Calculated properties

trigonal BaCaP2O6 (space group P312, no. 149) by r2SCAN+rVV10 → volume 16 Å³ per atom
tetragonal CeScMn4 (space group I-4m2, no. 119) by r2SCAN → site magnetic moment (max.) 3.61 Bohr magnetons, μ0M 0.05 T, magnitude of the spin polarization at the Fermi level 23 %
tetragonal ScNiGeH (space group P4/nmm, no. 129) by r2SCAN → ΔEf -0.7 eV/atom
cotunnite-type SrH2 (space group Pnma, no. 62) by HSE06 → theoretical minimum direct band gap 4.91 eV
BaHB2O4(OH) (space group P1) by HSE06 → theoretical minimum direct band gap 7.25 eV
monoclinic PbB26O40 (space group C2, no. 5) by HSE06 → theoretical band-gap energy 4.7 eV
hexagonal KNbSe2 (space group P6_3/mmc, no. 194) by r2SCAN+rVV10 → D_calc 5.33 g/cm³, energy relative to competing phases 7 meV atom⁻¹, atomisation energy per atom 4.47 eV/atom
rhombohedral NiMnF6 (space group R-3, no. 148) by PBE → site magnetic moment (max.) 2.40 Bohr magnetons, μ0M 0.00 T, min(E_non-FM) − EFM -2 meV per magnetic atom [experiment: saturation moment per atom = 0.569 μB (LiSbF6 type, 4.2 K, magnetization vs 1/H)]
double perovskite Ba2ScTaO6 (space group Fm-3m, no. 225) by r2SCAN → shear modulus μ 103 GPa, Young's modulus (Y) 255 GPa
NaRa2OsO6 (space group Fm-3m) by r2SCAN → site magnetic moment (max.) 0.45 Bohr magnetons, μ0M 0.08 T, magnitude of the spin polarization at the Fermi level 95 %, min(E_non-FM) − EFM 17 meV per magnetic atom
hexagonal TiMnGa (space group P-62m, no. 189) by r2SCAN → net magnetic moment μ 0.7 Bohr magnetons per atom
tetragonal Mn2HF3 (space group P-42_1m, no. 113) by r2SCAN+U → net magnetic moment μ 0.0 Bohr magnetons per atom